First-principles data

Task: estimate the PBE0-D3(BJ) on r²SCAN+rVV10 geometries result for the reaction In-O + HF → In-F + H-O of one molecule with one In-O bond in non-crystalline InGaZnO₄ (at one 2.1 Å bond picked for a low product, with the attacked In bonded to 5 O, and the leaving O to 2 In and 2 Zn at angles of 101°, 119° and 128° to the bond) (remark: a learned potential made the glass).
Answer: calculated gap of the cell at Γ (before the molecule comes) 3.34 eV

Task: estimate the PBE0-D3(BJ) on r²SCAN+rVV10 geometries result for the reaction C=C + HBr → C(Br)-CH of one molecule with one C=C bond in hydrogenated amorphous carbon (a-C:H) with 36% H (modelled as C96H54) (at one 1.34 Å bond picked for a low transition state, with the attacked C bonded to 3 C, and the double bond's other C to 1 H and 2 C at angles of 119° and 126° to the bond) (remark: the glass is a bond-switching model).
Answer: calculated gap of the cell at Γ (before the molecule comes) 4.30 eV, calculated gap of the cell at Γ (with the molecule beside it, before it reacts) 4.32 eV, calculated gap of the cell at Γ (at the transition state) 2.03 eV and calculated gap of the cell at Γ (in the product) 4.12 eV

Q: What does PBE0-D3(BJ) on r²SCAN+rVV10 geometries give for the reaction Si-O + CH3OH → Si-OCH3 + H-O of one molecule with one Si-O bond in non-crystalline HfSiO₄ (for one 1.6 Å Si–O bond chosen for a low-energy transition state, attacked Si bonded to 4 O, leaving O bonded to 1 Si and 1 Hf with a bond angle of 151°) (remark: a learned potential made the glass; the attacked bond doesn't fully break)?
A: The calculated gap of the cell at Γ (at the transition state) is 6.20 eV and the calculated gap of the cell at Γ (in the product) is 6.60 eV.

Task: estimate the PBE0-D3(BJ) on r²SCAN+rVV10 geometries result for the reaction Al-O + H2 → Al-H + H-O of one molecule with one Al-O bond in non-crystalline Zr₂Al₂O₇ (attack on Al in one AlO5 unit, breaking a representative 2.08 Å bond to O with 2 Al and 2 Zr neighbors at 91°, 94° and 109° to that bond) (remark: a learned potential made the glass).
Answer: calculated gap of the cell at Γ (before the molecule comes) 6.20 eV, calculated gap of the cell at Γ (with the molecule beside it, before it reacts) 6.28 eV and calculated gap of the cell at Γ (in the product) 6.16 eV

Task: estimate the PBE0-D3(BJ) on r²SCAN+rVV10 geometries result for the reaction Si-O + H2 → Si-H + H-O of one molecule with one Si-O bond in standard-density a-SiO₂ network prepared by the bond-switch technique (attack at the Si of one SiO4 unit, 1.64 Å bond picked for low final-state energy, leaving O shared by 2 Si with a bridging angle of 143°) (remark: the glass is a bond-switching model).
Answer: calculated gap of the cell at Γ (before the molecule comes) 8.31 eV, calculated gap of the cell at Γ (with the molecule beside it, before it reacts) 8.36 eV, calculated gap of the cell at Γ (at the transition state) 7.68 eV and calculated gap of the cell at Γ (in the product) 8.34 eV

Task: estimate the r²SCAN+rVV10 result for the reaction Zr-O + CH3OH → Zr-OCH3 + H-O of one molecule with one Zr-O bond in non-crystalline ZrO₂ (a 2.18-Å bond chosen so that the product is low in energy, with 6 O on the attacked Zr and 4 Zr on the leaving O at 100°, 103° and 106° to the bond) (remark: a learned potential made the glass).
Answer: calculated gap of the cell at Γ (before the molecule comes) 4.16 eV and calculated gap of the cell at Γ (with the molecule beside it, before it reacts) 4.12 eV

Q: What does PBE0-D3(BJ) on r²SCAN+rVV10 geometries give for the reaction Si-O + HCl → Si-Cl + H-O of one molecule with one Si-O bond in non-crystalline La₂Si₂O₇ (attack on Si with 4 O ligands, at one bond of length 1.61 Å selected for a low TS, leaving O attached to 1 Si and 2 La at 99° and 109° relative to the bond) (remark: a learned potential made the glass)?
A: The calculated gap of the cell at Γ (before the molecule comes) is 6.96 eV.

Task: estimate the PBE0-D3(BJ) on r²SCAN+rVV10 geometries result for the reaction In-O + NH3 → In-NH2 + H-O of one molecule with one In-O bond in amorphous In2O3 (at one 2.24 Å bond picked as typical, with the attacked In bonded to 6 O, and the leaving O to 4 In at angles of 99°, 100° and 103° to the bond) (remark: a learned potential made the glass; the attacked bond doesn't fully break).
Answer: calculated gap of the cell at Γ (at the transition state) 2.40 eV and calculated gap of the cell at Γ (in the product) 2.65 eV

Task: estimate the PBE0-D3(BJ) on r²SCAN+rVV10 geometries result for the reaction Al-O + NH3 → Al-NH2 + H-O of one molecule with one Al-O bond in non-crystalline LaAlO₃ (at a representative 1.79 Å Al–O bond, with the attacked Al coordinated by 4 O, and the leaving O by 2 Al and 1 La at 93° and 126° to that bond) (remark: a learned potential made the glass).
Answer: calculated gap of the cell at Γ (before the molecule comes) 6.00 eV and calculated gap of the cell at Γ (with the molecule beside it, before it reacts) 6.08 eV

Task: estimate the PBE0-D3(BJ) on r²SCAN+rVV10 geometries result for the reaction Ge-Ge + NH3 → Ge-NH2 + H-Ge of one molecule with one Ge-Ge bond in non-crystalline GeSe (at one representative 2.64 Å bond, attacked Ge coordinated to 2 Se and 1 Ge, leaving Ge coordinated to 2 Se and 2 Ge at 109°, 111° and 131° to that bond) (remark: a learned potential made the glass).
Answer: calculated gap of the cell at Γ (before the molecule comes) 1.99 eV, calculated gap of the cell at Γ (with the molecule beside it, before it reacts) 1.89 eV, calculated gap of the cell at Γ (at the transition state) 1.87 eV and calculated gap of the cell at Γ (in the product) 1.89 eV

Task: estimate the PBE0-D3(BJ) on r²SCAN+rVV10 geometries result for the reaction Si-H + NH3 → Si-NH2 + H2 of one molecule with one Si-H bond in a-Si:H with 10 at.% H (H₁₂Si₁₀₈ model) (single 1.5 Å Si–H bond, a low-TS choice, attacked Si with r(Si–H) = 1.50 Å and r(Si–Si) = 2.35, 2.36, 2.38 Å, leaving H linked to 1 Si) (remark: a learned potential made the glass).
Answer: calculated gap of the cell at Γ (before the molecule comes) 2.23 eV, calculated gap of the cell at Γ (with the molecule beside it, before it reacts) 2.08 eV and calculated gap of the cell at Γ (in the product) 2.23 eV

Q: What does PBE0-D3(BJ) on r²SCAN+rVV10 geometries give for the reaction Si-O + HCl → Si-Cl + H-O of one molecule with one Si-O bond in non-crystalline SiOCN with 11 atom % H (represented by Si₄₀O₄₀N₁₈C₁₀H₁₄) (one 1.63 Å bond screened for low saddle-point and product energies, nearest neighbours 4 O for the attacked Si and 2 Si for the leaving O, whose bond angle is 144°) (remark: the glass is a bond-switching model)?
A: The calculated gap of the cell at Γ (before the molecule comes) is 6.46 eV, the calculated gap of the cell at Γ (with the molecule beside it, before it reacts) is 6.46 eV, the calculated gap of the cell at Γ (at the transition state) is 6.46 eV and the calculated gap of the cell at Γ (in the product) is 6.45 eV.